First-principles data

Mg2Co3Ga [R-3m] by PBEsol -> speed of sound (shear waves, polycrystal) 3.220 km/s, θD from the mean sound velocity 449.1 K
RhMgF6 [No. 143] by SevenNet-0 (machine-learned potential) -> speed of sound (shear waves, polycrystal) 2.368 km/s, θD from the mean sound velocity 323.2 K